DFT results

- Ca6La3Al2GaN3 (C2/m): PET-MAD-S 1.6 (machine-learned potential) VRH shear modulus G 38.74 GPa, VRH-averaged elastic modulus E 95.16 GPa, highest Gamma-point phonon wavenumber of the calculated cell 382.4 cm⁻¹, mixing energy relative to Ca₂LaAlN and Ca₂LaGaN in the P4/mmm structure 0.489 meV per atom, Hill-averaged Poisson ratio 0.228, polycrystalline P-wave velocity 5.403 km s⁻¹
- MgGe2I6 (C2/m): rVV10 VRH shear modulus G 9.58 GPa, VRH-averaged elastic modulus E 24.66 GPa, Hill-averaged Poisson ratio 0.288